## ZrCp(NMe2)3 adsorbed on bare cubic TaN(100), distorted, intact molecule, surface coverage 0.65 nm^-2
rev-vdW-DF2 results
remark: the thin slab distorts; the surface is metastable, as it has a lower form
shortest bond from adsorbate Zr to surface N: 2.13 angstrom